PET-OMat-S (machine-learned potential) run on Mo2Co3Ni [P-6m2, no. 187] finished: bulk modulus B = 202 GPa
DFT-PBEsol run on In2Ga2NSb3 [P3m1], +3.6% shear strain between [11-20] and [0001] (remark: without LO-TO splitting) finished: highest phonon wavenumber at q = 0 (without LO–TO splitting) = 499 cm^-1
DFT-PBEsol run on LiZn2GaO4 [I-42m] finished: formation energy per atom = -1.8 eV per atom
DFT (r2SCAN) run on MgNiSi [P4/nmm] finished: bulk modulus B = 99 GPa
MACE-MPA-0 (machine-learned potential) run on NaBiS2 [R-3m, no. 166] finished: volume = 24 Å3/atom
rev-vdW-DF2 run on GaAl2As2P [Cm] finished: formation energy per atom = -0.5 eV per atom
WC run on SmNi2P2 [Fmmm, no. 69] finished: electronic density of states near the Fermi level (within about 0.4 eV) = 1.606 states/eV per atom, highest spin moment of any atom = 5.418 μB
GFN1-xTB (tight binding) run on NiAs-type AlP [P63/mmc] finished: volume = 18 Å3/atom
optB88-vdW run on ScNaSe2 [R3m, no. 160] finished: formation energy per atom = -1.6 eV per atom
SevenNet-l3i5 (machine-learned potential) run on LaLuTa2O8 [C2, no. 5] finished: volume = 13 Å3/atom
hybrid DFT (HSE06) run on wolframite-type InNbO4 finished: calculated energy band gap = 4.9 eV
DFT (LDA) run on Ra2Cu4AsP3 [Amm2] finished: formation energy per atom = -0.5 eV per atom